tetragonal Sr2Au4Zn3Ge [No. 115]
functional: r2SCAN
magnitude of e²qQ/h at the Ge site: 18.7 MHz
highest zero-field quadrupole resonance frequency of the Ge nuclei: 3.12 MHz

trigonal RbK2Gd(PO4)2 [No. 164]
functional: r2SCAN
Rb-site Vzz: 0.00 ×10²¹ V/m²
K-site Vzz: -0.22 ×10²¹ V/m²
asymmetry parameter of the electric field gradient at K: 0.00
magnitude of e²qQ/h at the K site: 0.319 MHz
highest zero-field quadrupole resonance frequency of the K nuclei: 0.160 MHz
Gd-site Vzz: 2.46 ×10²¹ V/m²

CeHg4Pb [P6/mmm]
functional: r2SCAN
number of 6s electrons per lead atom in filled states: 1.8
occupied Pb 6s band center relative to the Fermi level: -8.59 eV
number of 6p electrons per lead atom in filled states: 3.0
occupied Pb 6p band center relative to the Fermi level: -2.41 eV

hexagonal TiIrGe [No. 187]
functional: r2SCAN
formation energy from the elements: -0.8 eV/atom

monoclinic AgBSe2 [No. 8]
functional: r2SCAN+rVV10 shifted to the HSE06 gap
n(589 nm) at 7° from c: 2.73
refractive index at 589 nm for light polarized along b: 2.76
refractive index n for 589 nm light polarised nearly normal to the b–c plane: 3.02

NdNpO4 [R-3m]
functional: r2SCAN
cell volume per atom: 13 A^3/atom

orthorhombic Ba3Au4Ga4 [No. 71]
functional: r2SCAN
free-carrier plasma frequency: 3.56 eV
RMS Fermi velocity: 4.43 ×10⁵ m/s
ρλ: 18.8 ×10⁻¹⁶ Ω m²
minimum plasma frequency: 2.49 eV
ωp,max: 4.04 eV
ρ × λ (best axis): 14.8 ×10⁻¹⁶ Ω m²

orthorhombic Fe3Al2 [No. 43]
functional: r2SCAN
logarithmic derivative of the magnetic moment with respect to volume: 0.65
bulk modulus under hydrostatic loading: 145 GPa

orthorhombic VCoNiIr [No. 47]
functional: r2SCAN
absorption cross section per particle volume (C_abs/V) for a small sphere immersed in water, 400 to 700 nm: 6.9 μm²/μm³
absorption cross section per particle volume (C_abs/V) for a small sphere immersed in water, 700 to 1350 nm: 2.2 μm²/μm³

tetragonal ordered Hf2.5Ti0.5Rh2 [No. 123]
functional: r2SCAN
NN Hf–Rh separation: 2.79 angstrom
NN Hf–Ti separation: 2.93 angstrom

SrIrGa3Al [Pmma]
functional: r2SCAN
calculated bandgap energy: 0.0 eV

BaAu4Sn6 [P-6m2]
functional: r2SCAN
hyperbolic bandwidth: 0.00 eV
average interband contribution to Im(ε) in the 800–2500 nm range: 79